First-principles data

Calculations on AlVNb2O8 in Cm (spins alternating (110) planes) with r²SCAN yield a cell volume per atom of 12.3 Å^3/atom.

Calculations on Ba2CuGe2O7 in P-421m with PET-OMat-S (machine-learned potential) yield a cell volume per atom of 17.0 Å^3/atom.

Calculations on intermetallic VAu6Zn in #123 with r²SCAN yield a cell volume per atom of 16.9 Å^3/atom.

Calculations on intermetallic Co3Al4 in #139 (under biaxial strain of +0.75% in the (001) plane) with SevenNet-0 (machine-learned potential) yield a cell volume per atom of 12.7 Å^3/atom.

Calculations on intermetallic Ru3Ni7 in #12 with MACE-MPA-0 (machine-learned potential) yield a cell volume per atom of 11.9 Å^3/atom.

Calculations on InGaAs2 in R-3m with PBEsol yield a cell volume per atom of 20.6 Å^3/atom.

Calculations on TiMnTe4 in P-3m1 (+3% biaxial strain in the (0001) plane) with LDA yield a cell volume per atom of 24.2 Å^3/atom.

With BEEF-vdW, we obtain for intermetallic Hf4Ni3 in #191 a cell volume per atom of 16.7 Å^3/atom.